Computed values

Cu₉AuPt₂ [P4/mmm], neutral Vac(Pt), 48-atom host supercell, chemical potentials taken from the elemental phases by DFT-HSE06 (remark: doubtful: it includes the strain energy of another functional's geometry) -> formation energy 2.02 eV
NiZn₂MgO₄ [Cmmm] by DFT-PBEsol -> net magnetic moment 0.25 μB/atom
CoSrTeO₅ [C2/c] by HISS -> calculated band gap 3.89 eV
Zn₂HgCd₃Te₆ [Pm], Cl(Te) (next to 1 Cd and 3 Zn), 1 out of 12 by TPSS -> calculated widest gap near the Fermi level 0.501 eV, calculated gap between filled and empty levels 0.000 eV
SnCuAg₂Se₄ [I4̄], neutral Cu(Sn), calculated in a cell of 32 atoms by DFT-HSE06 -> density of states within about 0.4 eV of the Fermi level 0.501 states/eV per atom
In₄Ni₃ [C2/m] by DFT-r2SCAN -> lattice constant a 12.29 Å, lattice constant b 4.147 Å, lattice constant c 5.181 Å, density 8.429 g/cm³, mean distance to the nearest neighbour 2.593 Å, β of the conventional cell 108.5 °
InRuSc₂ (110) [P4/mmm], 4.6-Å-thick slab by DFT-PBEsol -> work function 4.03 eV
Pt₃HfS₈ [C2/m] by r2SCAN+D3(BJ) (remark: doubtful: differences from other cells or methods may come from unequal k-meshes, smearings or other settings) -> hole mass (harmonic mean over directions) 1.087 m_e